Computed values

At the r2SCAN+rVV10 level, rucklidgeite (PbBi2Te4) shows a heat of formation of -0.33 eV per atom. In the lab, it shows a formation enthalpy of -168.5 kJ/mol (298 K).
At the r2SCAN+U level, Li2NiF6 (P312, trigonal) shows a volume per atom of 10.0 Å³ per atom.
According to r²SCAN, Ti3NbCN3 (R3m, rhombohedral) has a density of 6.06 g cm⁻³, an E_hull (compound itself excluded from the hull) of 48 meV atom⁻¹, an E_coh of 6.88 eV per atom and a D(EF) of 0.37 per eV per atom.
At the r²SCAN level, SrThN2 (P63/mmc) shows an electronic part of the relative permittivity (εel) of 6.88.
According to r²SCAN, LuYB2O6 (P-1, triclinic) has a volume per atom of 10.7 Å³ per atom.
At the PBE level, CoAlV2O8 (Pm, monoclinic) shows a net magnetization of 0.00 μ_B/atom.
According to r2SCAN+rVV10, Y2GaI2 (P-3m1, trigonal) has a heat of formation of -1.20 eV per atom.
According to r2SCAN+U, HgCr2O4 (Fd-3m, cubic) has a minimum splitting between the top two valence bands near the VBM of 0.00 eV, a mh* along the lightest direction of 5.48 m₀, a hole effective mass in the heaviest direction of 5.48 m₀, an energy separation between the highest and second-highest valence bands at the VBM k-point of 0.12 eV, a splitting between the spin-up and spin-down conduction band minima of 0.41 eV and an abs(Ev↑ − Ev↓) of 0.90 eV.
According to PBEsol, SrCu2As2 (I4/mmm, tetragonal) has a volume per atom of 18.4 Å³ per atom.
At the r2SCAN+rVV10 level, RbI2F (P4/mmm, tetragonal) shows a density of 4.35 g cm⁻³, an E_hull (compound itself excluded from the hull) of 55 meV atom⁻¹ and an E_coh of 2.58 eV per atom.
According to r2SCAN+rVV10, V-phase Sc2AlSi2 has a volume per atom of 17.2 Å³ per atom.
At the PBEsol level, Li2ScIn (Fm-3m, cubic) shows a density of 4.12 g cm⁻³ and a D(EF) of 0.27 per eV per atom.